Crystal	Space group	System	Functional	Calculated band gap [eV]	measured
orthorhombic germanium monosulfide	Pnma, #62	shear strain of +3.6% between the [100] and [010] directions	HSE	1.70	unstrained GeS (Pnma): band gap 1.65 eV